Within r2SCAN+rVV10 shifted to the HSE06 gap, Fr3Sn2Br7 (space group I4/mmm) is found to have a refractive index at 589 nm (E ⊥ c) of 2.59 and a n (E ∥ c, λ = 589 nm) of 2.35.

FrAgPaSe3 (space group Cmcm) was studied in r2SCAN+rVV10 shifted to the HSE06 gap, where its index of refraction for a-polarized light (589 nm) equals 2.42, its real part of the refractive index for E ∥ b at 589 nm equals 2.23 and its n (E ∥ c, λ = 589 nm) equals 2.44.